Calculated properties

optB86b-vdW on r2SCAN geometries gives Sn solute in NbC (space group Fm-3m) (element-rich limits at μ_i = μ_i(pure element) or where a vacancy formation energy reaches zero, other compounds neglected) (remark: not checked against measurements; this route is in doubt) an activation energy for interstitial diffusion at equilibrium under Nb-rich conditions, referenced to the most stable site of 10.86 eV and an activation energy for interstitial diffusion at equilibrium under C-rich conditions, referenced to the most stable site of 10.98 eV.

DFT-r2SCAN predicts that an O atom (bonded to 3 In and 1 Ga; 2.37 Å from the defect) at interstitial H (charge -1; as a hydroxyl; nearest metals In at 2.1 Å, In at 2.4 Å, In at 2.4 Å, In at 2.7 Å and In at 2.8 Å) in amorphous oxide of In and Ga in the atomic ratio 2:1 (remark: such values missed their lab check; a learned potential made the glass; the structure isn't a minimum in HSE06; it may ionize in a larger cell; metals trap two of the electrons, and in HSE06 such forms are almost never as stable as charge +1) has a ¹⁷O C_Q of 2.92 MHz and an EFG asymmetry parameter η of 0.67.

r2SCAN+rVV10 gives ZnEt2 adsorbed on Pt(111), with a quarter layer of O in fcc hollows (2×2) (coverage 0.94 per nm², intact) (remark: at best metastable, as a reacted form is lower in r2SCAN+rVV10) a net Bader charge of the adsorbate of 0.34 e and a change in surface work function due to the adsorbate of -0.79 eV.

DFT-HSE06 predicts that the complex formed by In replacing Hf and a Cu interstitial in monoclinic HfO2 (lowest-energy structure taken separately for each charge) (remark: not checked against measurements) has an E(+/2+) - E_VBM of 0.85 eV, a ∂(ε(+2/+1) − E_VBM)/∂P of -3 meV/GPa and a pressure dependence of the (+2/+1) level depth below E_C, d(E_C − E_T)/dP of 4 meV/GPa.

DFT-r2SCAN gives Ta substituting for Co at the Σ11 (113)[1-10] symmetric tilt grain boundary in fluorite CoSi2 (1.07 at/nm² of solute) (remark: not checked against measurements) a lowest segregation energy relative to the same kind of site in bulk CoSi2 (negative if bound) of -1.59 eV.

optB88-vdW//rev-vdW-DF2 gives the reaction HfCp(NH)Cl3* + H* → HfCp(NH)Cl2* + HCl* on Hf/N-terminated HfN(100) (remark: the same calculation in rev-vdW-DF2 missed its lab check; only an estimate, as no saddle converged; a reactant or product has no intact minimum) an energy barrier measured from the isolated adsorbed reactants of 3.57 eV.

DFT-r2SCAN predicts that the recoil ejection of In from the surface of initially bare amorphous InGaZnO4, then modified (O replaced by 2 F: 7.7 per nm²) (kick along the outward normal to the In atom, which has 2 In-O and 4 In-F bonds to the surface and lies 1.78 Å below the highest atom, 1.16 nm² cell at 0 K) (remark: not checked against measurements; a learned potential made the glass) has an energy to remove a neutral In atom to infinity without relaxation of 14.11 eV.

PW6B95-D3(BJ)//ωB97X-D3(BJ) gives the reactant complex of the gas-phase ligand exchange MoHCl3 + AlH3 → MoH2Cl2 + AlH2Cl (triplet) (remark: not checked against measurements) a H(298 K) − ΣH(free reactants, 298 K) of -98.7 kJ mol⁻¹.

rev-vdW-DF2 predicts that outward diffusion of O at the Si/Ti-terminated C54-TiSi2(131) surface (axes a < b < c, 1.4 O atoms/nm², from its most stable site 2.15 to 4.3 Å deep to that up to 2.15 Å deep) (remark: not checked against measurements; a lower route may have been missed; not the effective barrier, as the route passes a lower minimum that would trap the atom) has a saddle-point energy relative to the initial site, ZPE not included of 0.46 eV.

RPBE//rev-vdW-DF2 predicts that the reaction Ni(CH2CHCH2)2* → Ni(CH2CHCH2)(CH2CCH2)* + H* on Si-terminated NiSi2(111) precovered with 5.2 CH2CHCH2 per nm² (1.15 nm² cell) (remark: the layer has a lower arrangement that the search missed; the surface itself rearranges; the search may have missed a lower arrangement of the layer) has an E_TS relative to the gas-phase reactant of 4.07 eV.

optB88-vdW//rev-vdW-DF2 gives the reaction HCl* → Cl* + H* on Ru/Si-terminated CsCl-type RuSi(110) precovered with 6.2 P per nm² (supercell area of 0.97 nm²) (remark: the same calculation in rev-vdW-DF2 missed its lab check on clean surfaces' barriers; the surface itself rearranges) an E_a,rev (from separately adsorbed products) of 0.83 eV.

HISS predicts that an O vacancy complexed with NH near the HfO2-Si(001) interface (0.3 Å into amorphous HfO2 from interface 1, the upper Si(001) face against HfO2) (remark: one site in one model; one charge is only metastable; the passivant doesn't stay bonded at the defect; the same calculation in HSE06 missed its lab check) has a 0/-2 CTL with respect to the VBM of Si of 1.79 eV.

ωB97X-D3(BJ) predicts that the reactant complex of the gas-phase abstraction Cu(P(CH3)3)(acac) + OH → Cu(P(CH2)(CH3)2)(acac) + H2O (doublet; acac: acetylacetonate) has a r(C–H) of the scissile bond of 1.10 Å, a carbon-hydrogen bond order from Mayer analysis for the bond that the reaction breaks of 0.93, a distance between the O and H atoms that become bonded in the reaction of 2.60 Å and a Mayer bond order of the O–H bond formed in the reaction of 0.00.

ωB97M-V//ωB97X-D3(BJ) gives the gas-phase dissociative electron attachment e⁻ + Co(iPr-amd)2 → Co(iPr-amd)⁻ + iPr-amd (iPr-amd: N,N'-diisopropylacetamidinato) (remark: not checked against measurements; a ground state's spin is unsure) a 0 K thermochemical limit for the reaction of 3.85 eV.

rev-vdW-DF2 predicts that the reaction of gaseous MoI4 with 10/3 equivalents of gaseous SiH3N(CH3)2 to give solid MoSi2, 4/3 SiI3N(CH3)2(g), 2 CH3NCH2(g) and 6 H2(g) (remark: this method missed its lab check, putting depositions too far uphill) has a ΔE_elec of reaction of -0.94 eV, a ΔG_rxn (200 °C, each gas at 1 bar) of -3.96 eV, a ΔG_rxn (300 °C, each gas at 1 bar) of -4.49 eV and a ΔG_rxn (400 °C, each gas at 1 bar) of -5.02 eV.

r2SCAN ΔSCF on r2SCAN+rVV10 geometries predicts that a C atom (in a molecule with no bond to the surface; bonded to 2 H, O and C) of intact adsorbed BuOH on hydroxylated α-Al2O3(0001), with 15.3 bridging OH per nm² (coverage 0.73 per nm²) has a BE(C 1s) relative to E_vac of the surface prior to adsorption (single-line experimental calibration) of 291.04 eV.

r2SCAN ΔSCF on r2SCAN+rVV10 geometries predicts that an O atom (bonded to C and Sn, and to 2 Cu of the surface) of intact adsorbed Sn(OMe)4 on bare Cu(111) slab (surface coverage 1.14 nm⁻²) (remark: its lab check passed, but had no case like this; partly dissociated, with a bond stretched by over 18%) has a binding energy of the O 1s photoemission line (zero at the Fermi level, calibrated using one measured line) of 530.59 eV.

a mean-field microkinetic model on rev-vdW-DF2 (worse than guessing on published processes) gives deposition of tungsten on W(110) by thermal ALD cycles of WCl6/AlH3(N(CH3)3) (doses: 10 Pa for 2 s then 100 Pa for 10 s, with 5 s purges) (remark: this model missed its lab check; some by-products' volatility is assumed; saturation is unsure, as dense layers rebuild the surface; by-products leave only because the model's crowding weakens their binding; the cycles deposit an excess of the co-reactant's metal, with solid WC favoured; the co-reactant alone keeps depositing its own metal; the outcome rests on a by-product's vapour pressure, which is very unsure) a net growth per cycle (GPC) of W at 200 °C of 0.060 atoms/nm².

r2SCAN + T-matrix and Boltzmann transport gives Ta replacing Ga in GaAs (charge state +1, 1 unpaired electron, free-carrier scattering neglected, defect concentration 1 × 10²⁰ cm⁻³, T = 300 K, RTA) (remark: this method missed its lab check on dopants that give free carriers; the defect's scattering is probably a little low; leaves out scattering by the defect's spin or reorientation; the force constants are rough; sensitive to a small gap between the defect's levels) a frequency up to which the spectral thermal conductivity integrates to 50% of κ_lat of 1.8 THz and a phonon mean-free-path threshold below which 50% of heat conduction occurs of 84 nm.

r2SCAN + one-dimensional multiphonon theory with HSE06 coupling gives the complex formed by Si on the C site and a H interstitial in 4H-SiC (hexagonal C site, spin moment 1 μB in charge state 0 and 0 μB in charge state -1, metastable in charge state -1) (remark: one charge is never the lowest (negative U); other routes probably dominate; such values missed their lab check badly, and real capture can be far faster) a direct nonradiative multiphonon hole capture cross section at T = 300 K, initial charge state -1 of 8e-16 cm².

RPBE predicts that diffusion of the pair of substitutional O and a vacancy on N sites along the Σ13 (510)[001] symmetric tilt grain boundary in rock-salt TiN (remark: not checked against measurements) has a [001] migration barrier of 2.23 eV, a [1-50] migration barrier of 3.03 eV, a lowest-direction migration energy relative to bulk of -0.78 eV and a migration barrier in the easiest direction minus the bulk's, plus the segregation energy of -1.18 eV.

DFT-HSE06 predicts that Al,F-codoped polar orthorhombic Hf0.5Zr0.5O2 (Pca2₁) with Al on 6.25% of cation sites and F on 3.12% of anion sites (stress-free, Hf15Zr15Al2O62F2 SQS supercell, one configuration) (remark: not checked against measurements) has an average high-frequency dielectric constant ε_∞ of 4.41.

r2SCAN molecular dynamics gives one impact of a neutral 50 eV Ar atom on Cl-terminated Si(100)-(2×1) (one Cl per dimer atom) (incident at 55° from the normal, on a line that passes 0.91 Å from Cl 1.9 Å above the top and 1.65 Å from Si 1.2 Å below the top, slab at 0 K, depths below the host's highest atom, negative above it) (remark: one trajectory, not a mean) a slab kinetic energy at 344.4 fs of 13.32 eV, a slab kinetic energy at 386.4 fs of 14.79 eV and a slab kinetic energy at 596.4 fs of 7.86 eV.

r2SCAN ΔSCF on r2SCAN+rVV10 geometries predicts that a Si atom (bonded to 3 Cl and Si; one of 2 alike) of intact adsorbed Si2Cl6 on pristine AlN(10-10) (surface coverage 1.08 nm⁻²) (remark: its lab check passed, but had no case like this; at best metastable, as a reacted form is lower; less sure, as electrons probably drifted into a level that the hole pulls down) has a BE(Si 2p3/2) relative to E_vac of the surface prior to adsorption (single-line experimental calibration) of 108.78 eV.